Simulation summary

According to a collision-limit estimate on r²SCAN-D4//PBE0-D3(BJ), the gas-phase reaction Al(NMe2)2(OH) → Al(NMe2)2 + OH (remark: not checked against measurements) has a log10 of an upper bound on the high-pressure rate constant in s⁻¹ (200 °C) of -39.2, a log10 of an upper bound on the high-pressure rate constant in s⁻¹ (300 °C) of -29.2 and a log10 of an upper bound on the high-pressure rate constant in s⁻¹ (400 °C) of -22.3.

At the transition-state theory on r²SCAN+rVV10 level, the reaction MoCl5 → MoCl4* + Cl* on amorphous MoO3 with 4.1 × 10¹⁴ OH/cm² (model of Mo native oxide) (1.46 nm² slab cell, gas phase at 10 Pa) (remark: this method missed its lab check on sticking probabilities; an upper limit; from a constrained structure, not a true saddle; its electronic state is in doubt; one patch of a glass that a learned potential made; the product can fall back, so it assumes a further step that takes 1 s; with estimated vibrations) shows a log10 of the net rate per site in s⁻¹, ignoring competing reactions (150 °C) of -0.1, a log10 of the net rate per site in s⁻¹, ignoring competing reactions (250 °C) of -2.6, a log10 of the net rate per site in s⁻¹, ignoring competing reactions (350 °C) of -4.4 and a log10 of the net rate per site in s⁻¹, ignoring competing reactions (450 °C) of -5.7.

According to r²SCAN ΔSCF on r²SCAN+rVV10 geometries, a Cl atom (in Cl2HSi; bonded to Si, and to Al of the surface; one of 2 alike) of reacted SiHCl3 (split into Cl2HSi (on Al and O) and Cl (on Al)) on bare α-Al2O3(0001) (coverage 0.73 per nm²) (remark: its lab check passed, but had no case like this; other products may be lower) has a core-level Cl 2p3/2 binding energy (from the vacuum level of the adsorbate-free surface, calibrated to one measured line) of 205.94 eV.

At the r²SCAN level, a Ga atom (bonded to 4 O; 3.15 Å from the defect) at an O vacancy holding two H (charge +2; as one H on metal and a hydroxyl; the missing O was bonded to 2 In and 1 Zn; nearest metals In at 2.0 Å, Zn at 2.5 Å, Zn at 2.8 Å, Zn at 3.7 Å and Ga at 4.0 Å) in low-density amorphous InGaZnO4 (4.75 g/cm³) (remark: such values missed their lab check; a learned potential made the glass; includes a lasting rearrangement of the glass) shows a quadrupole coupling C_Q of ⁷¹Ga of 18.3 MHz and a field-gradient asymmetry η of 0.63.

According to r²SCAN, wurtzite AlN with 33.3% Zn and 16.7% Ta on the cation sublattice (fully relaxed, single Al24Zn16Ta8N48 SQS) (remark: the same calculation in HSE06 missed its lab check) has a calculated band gap (counting any defect levels) of 1.34 eV.

According to ωB97M(2)//PBE0-D3(BJ), the gas-phase reaction Y(OEt)3 → Y(OH)(OEt)2 + C2H4 (remark: not checked against measurements) has a reaction enthalpy at 298 K of 58.7 kJ/mol.

At the r²SCAN ΔSCF on r²SCAN+rVV10 geometries level, a surface N atom (bonded to 2 Si, and to Hf of the adsorbate; accepting an H bond from N; 1.5 Å below the adsorbate-free surface's top heavy atom) beside reacted HfBr4 (split into Br3Hf (on N) and Br (on Si)) on amorphous Si3N4 with areal densities of 4.3 × 10¹⁴ NH2/cm² and 4.3 × 10¹⁴ NH/cm² (0.86 nm⁻² coverage) (remark: its lab check passed, but had no case like this; one small patch, and a learned potential made the glass; the surface is metastable, as it has a lower form; other products may be lower) shows a core-level N 1s binding energy (from the vacuum level of the adsorbate-free surface, calibrated to one measured line) of 400.84 eV, a core-level N 1s binding-energy shift (relative to the substrate's own line) of -0.18 eV, an initial-state part of the N 1s shift (relative to the substrate's own line) of 0.23 eV and a final-state (screening) part of the N 1s shift (relative to the substrate's own line) of -0.41 eV.

At the HSE06-D3(BJ)//r²SCAN+rVV10 with a CCSD(T) cluster correction level, the etch step (*O)3SiF + HCl(g) + H2O(g) → (*O)2SiClF + *OH + H2O(g) (HCl breaking the Si-O back bond, with H2O as the proton's relay) on single-silanol-terminated (101) surface of α-cristobalite SiO2 with a hydroxyl density of 4.9 nm⁻² (simulation box with 1.63 nm² in-plane area) (remark: r2SCAN+rVV10 missed its lab check on barriers; a lower adsorbed state, with the proton already passed, may exist) shows an activation barrier (from the adsorbed state) of 1.66 eV.

At the harmonic transition-state theory on r²SCAN+rVV10//rev-vdW-DF2 level, the reaction HBr* → Br* + H* on Si-terminated C54-TiSi2(111) precovered with 8.8 Br per nm² (slab area 1.36 × 10⁻¹⁴ cm² per cell) (remark: the same calculation in rev-vdW-DF2 missed its lab check on clean surfaces' barriers; the surface itself rearranges; an adsorbed state may be short-lived; the layer has a lower arrangement that the search missed; the layer rearranges into a higher form than its reference, and a lower one may exist; the search may have missed a lower arrangement of the layer; may include a further rebuilding of the surface; the layer is metastable) shows a log10 of the forward rate constant in s⁻¹ (200 °C) of 1.1, a log10 of the forward rate constant in s⁻¹ (300 °C) of 3.0 and a log10 of the forward rate constant in s⁻¹ (400 °C) of 4.4.

At the HISS level, V_Ga decorated with H near the a-HfO2/a-InGa3Zn2O8 interface (in the amorphous InGa3Zn2O8, 3.0 Å away from interface 1) (remark: one site in one model; the passivant doesn't stay bonded at the defect; the defect moves or rebonds away from this site; includes a wider rearrangement of the stack; its depth differs with its charge; the same calculation in HSE06 missed its lab check) shows a transition level above valence band of amorphous InGa3Zn2O8 (+3/+1) of 1.56 eV.

At the transition-state theory on r²SCAN+rVV10 level, MoOCl4 adsorbed on AlN(0001) with 75% of the surface Al atoms bearing NH2 and 25% bearing NH3 (1.00 nm² of surface per supercell) (remark: not checked against measurements; an electron probably moves on adsorption; the adsorbed molecule is an ion; the polar slab has an unscreened field) shows a Arrhenius activation energy of molecular desorption (250 °C) of 0.76 eV, a log10 of the prefactor of molecular desorption in s⁻¹ (250 °C) of 16.6, a log10 of the rate constant of molecular desorption in s⁻¹ (150 °C) of 7.6, a log10 of the rate constant of molecular desorption in s⁻¹ (250 °C) of 9.3, a log10 of the rate constant of molecular desorption in s⁻¹ (350 °C) of 10.5 and a log10 of the rate constant of molecular desorption in s⁻¹ (450 °C) of 11.3.

According to HSE06 ΔSCF on r²SCAN+rVV10 geometries, an N atom (bonded to 2 H and N; accepting an H bond from O, donating an H bond to O) of intact adsorbed N2H4 on hydroxylated monoclinic HfO2(-111) surface (2.3 terminal OH/nm², 2.3 bridging OH/nm²) (0.76 nm⁻² coverage) (remark: its lab check passed, but had no case like this) has a core-level N 1s binding energy (from the vacuum level of the adsorbate-free surface, calibrated to one measured line) of 405.67 eV.